GFN1-xTB (tight binding) run on Al3InP2As2 in #6 finished: shear modulus (VRH average) = 26.85 GPa, Hill-averaged Young's modulus = 70.77 GPa, formation energy referenced to the Pmn21 phases of In2PAs and Al2PAs = -171.3 meV per atom
PET-OMat-S (machine-learned potential) run on PtPdSi2 in #6 finished: shear modulus (VRH average) = 64.38 GPa, Hill-averaged Young's modulus = 169.9 GPa, max. Γ phonon freq. (computed cell) = 393.3 cm^-1
MACE-MPA-0 (machine-learned potential) run on MgZnSc4S8 in #216 finished: shear modulus (VRH average) = 26.98 GPa, Hill-averaged Young's modulus = 71.84 GPa, max. Γ phonon freq. (computed cell) = 355.7 cm^-1, formation energy referenced to the Fd-3m phases of MgSc2S4 and ZnSc2S4 = 0.648 meV per atom, Voigt-Reuss-Hill Poisson ratio ν_VRH = 0.332, v_L (polycrystal) = 6.071 km s⁻¹
SevenNet-0+D3(BJ) (machine-learned potential) run on HfSnS2Se2 in Pm finished: shear modulus (VRH average) = 18.47 GPa, Hill-averaged Young's modulus = 47.57 GPa, Voigt-Reuss-Hill Poisson ratio ν_VRH = 0.288
MACE-MPA-0 (machine-learned potential) run on monoclinic AlNbO4 finished: shear modulus (VRH average) = 71.64 GPa, Hill-averaged Young's modulus = 187.2 GPa, Voigt-Reuss-Hill Poisson ratio ν_VRH = 0.307, v_L (polycrystal) = 7.886 km s⁻¹, transverse wave speed c_T in a polycrystalline solid = 4.163 km s⁻¹, Debye temperature derived from elastic moduli = 600.0 K
DFT-LDA run on ordered Zn0.75Cd0.25Cl2 in #166 finished: shear modulus (VRH average) = 14.37 GPa, Hill-averaged Young's modulus = 37.27 GPa, elastic stiffness constant C11 = 83.46 GPa, elastic stiffness constant C12 = 29.52 GPa, elastic stiffness constant C13 = 13.71 GPa
DFT (PBE) run on InGa2As3 in #119 (remark: doubtful) finished: shear modulus (VRH average) = 30.24 GPa, Hill-averaged Young's modulus = 76.86 GPa, elastic stiffness constant C11 = 95.46 GPa, elastic stiffness constant C12 = 31.01 GPa, elastic stiffness constant C13 = 40.21 GPa, elastic stiffness constant C33 = 89.20 GPa
PET-MAD-S 1.6 (machine-learned potential) run on Ta8N5 in #123 finished: shear modulus (VRH average) = 110.0 GPa, Hill-averaged Young's modulus = 288.6 GPa, elastic stiffness constant C11 = 512.0 GPa, elastic stiffness constant C12 = 119.9 GPa, elastic stiffness constant C13 = 149.1 GPa, elastic stiffness constant C33 = 435.1 GPa
MACE-MPA-0 (machine-learned potential) run on YMn6Si4Ge2 in #191 finished: shear modulus (VRH average) = 81.86 GPa, Hill-averaged Young's modulus = 199.7 GPa, elastic stiffness constant C11 = 209.0 GPa, elastic stiffness constant C12 = 70.93 GPa, elastic stiffness constant C13 = 52.51 GPa, elastic stiffness constant C33 = 308.6 GPa
DFT (PBEsol) run on ordered Mg0.2Zn0.8S in #82 finished: shear modulus (VRH average) = 29.75 GPa, Hill-averaged Young's modulus = 78.75 GPa, elastic stiffness constant C11 = 106.7 GPa, elastic stiffness constant C12 = 53.82 GPa, elastic stiffness constant C13 = 62.48 GPa
SevenNet-0 (machine-learned potential) run on LaIn2ScO6 in #146 finished: shear modulus (VRH average) = 50.84 GPa, Hill-averaged Young's modulus = 135.1 GPa, elastic stiffness constant C11 = 228.5 GPa, elastic stiffness constant C12 = 120.7 GPa, elastic stiffness constant C13 = 88.11 GPa, elastic stiffness constant C33 = 162.9 GPa
EAM (force field) run on Fe4Co3Ni in #123 finished: shear modulus (VRH average) = 61.31 GPa, Hill-averaged Young's modulus = 164.3 GPa, elastic stiffness constant C11 = 198.6 GPa, elastic stiffness constant C12 = 157.6 GPa, elastic stiffness constant C13 = 157.7 GPa, elastic stiffness constant C33 = 198.6 GPa
Stillinger-Weber (force field) run on Cd4HgZnSe3Te3 in #8 finished: shear modulus (VRH average) = 23.54 GPa, Hill-averaged Young's modulus = 61.15 GPa, max. Γ phonon freq. (computed cell) = 283.0 cm^-1, formation energy referenced to the Cm phases of Cd5ZnSe3Te3 and Hg5ZnSe3Te3 = 5.072 meV per atom, Voigt-Reuss-Hill Poisson ratio ν_VRH = 0.299, v_L (polycrystal) = 3.639 km s⁻¹
MACE-MPA-0 (machine-learned potential) run on CsRbPdCl6 in #216 finished: shear modulus (VRH average) = 5.43 GPa, Hill-averaged Young's modulus = 13.57 GPa, max. Γ phonon freq. (computed cell) = 311.1 cm^-1, Voigt-Reuss-Hill Poisson ratio ν_VRH = 0.249, v_L (polycrystal) = 2.287 km s⁻¹, transverse wave speed c_T in a polycrystalline solid = 1.321 km s⁻¹
PET-OMAD-S (machine-learned potential) run on ordered Sn0.625Si0.375 in #215 finished: shear modulus (VRH average) = 23.90 GPa, Hill-averaged Young's modulus = 62.06 GPa, max. Γ phonon freq. (computed cell) = 323.4 cm^-1, mixing enthalpy (reference states: Si and Sn, both in space group Fd-3m) = 128.0 meV per atom
MACE-MPA-0 (machine-learned potential) run on TiPdSi2 in #26 finished: shear modulus (VRH average) = 25.26 GPa, Hill-averaged Young's modulus = 67.93 GPa
PET-OMAD-S (machine-learned potential) run on Sn2GeSeTe2 in #156 finished: shear modulus (VRH average) = 20.95 GPa, Hill-averaged Young's modulus = 53.08 GPa, elastic stiffness constant C11 = 71.50 GPa, elastic stiffness constant C12 = 19.81 GPa, elastic stiffness constant C13 = 28.12 GPa, elastic stiffness constant C33 = 48.92 GPa
MACE-MPA-0 (machine-learned potential) run on Pd6Si2Ge in #174 finished: shear modulus (VRH average) = 49.01 GPa, Hill-averaged Young's modulus = 133.5 GPa, max. Γ phonon freq. (computed cell) = 347.2 cm^-1, formation energy referenced to the P31m phases of Pd2Si and Pd2Ge = -14.12 meV per atom, Voigt-Reuss-Hill Poisson ratio ν_VRH = 0.362, v_L (polycrystal) = 4.863 km s⁻¹
PET-OMat-S (machine-learned potential) run on ordered Hf0.5Ti0.5Ge in #38 finished: shear modulus (VRH average) = 44.13 GPa, Hill-averaged Young's modulus = 117.5 GPa
PET-MAD-S 1.6 (machine-learned potential) run on W finished: shear modulus (VRH average) = 125.8 GPa, Hill-averaged Young's modulus = 319.9 GPa, elastic stiffness constant C11 = 410.2 GPa, elastic stiffness constant C12 = 145.5 GPa, elastic stiffness constant C44 = 121.5 GPa, Voigt-Reuss-Hill Poisson ratio ν_VRH = 0.272; vs experimental value: shear modulus = 161 GPa (polycrystal, 293 K), Young's modulus = 411 GPa (fiber), C11 = 523 GPa (cubic, single crystal, 298 K, adiabatic), C12 = 205 GPa (bcc), C44 = 151.4 GPa (bcc, single crystal, 298 K), Poisson's ratio = 0.278 (treated as isotropic solid)
SevenNet-l3i5 (machine-learned potential) run on Co2Cu in I4/mmm finished: shear modulus (VRH average) = 67.62 GPa, Hill-averaged Young's modulus = 181.5 GPa, elastic stiffness constant C11 = 327.7 GPa, elastic stiffness constant C12 = 75.17 GPa, elastic stiffness constant C13 = 170.0 GPa, elastic stiffness constant C33 = 240.5 GPa
PET-OMat-S (machine-learned potential) run on Cs4CdPb3Br12 in #229 finished: shear modulus (VRH average) = 7.90 GPa, Hill-averaged Young's modulus = 20.95 GPa, max. Γ phonon freq. (computed cell) = 162.0 cm^-1, Voigt-Reuss-Hill Poisson ratio ν_VRH = 0.326, v_L (polycrystal) = 2.616 km s⁻¹, transverse wave speed c_T in a polycrystalline solid = 1.329 km s⁻¹
PET-MAD-S 1.6 (machine-learned potential) run on Zr3CN in #161 finished: shear modulus (VRH average) = 107.8 GPa, Hill-averaged Young's modulus = 265.3 GPa, elastic stiffness constant C11 = 304.9 GPa, elastic stiffness constant C12 = 88.92 GPa, elastic stiffness constant C13 = 93.45 GPa, elastic stiffness constant C33 = 312.7 GPa
MACE-MPA-0 (machine-learned potential) run on Ta3Nb3As2P4 in #8 finished: shear modulus (VRH average) = 117.4 GPa, Hill-averaged Young's modulus = 296.3 GPa, max. Γ phonon freq. (computed cell) = 334.2 cm^-1, formation energy referenced to the Cm phases of Nb3AsP2 and Ta3AsP2 = 3.855 meV per atom, Voigt-Reuss-Hill Poisson ratio ν_VRH = 0.262, v_L (polycrystal) = 6.229 km s⁻¹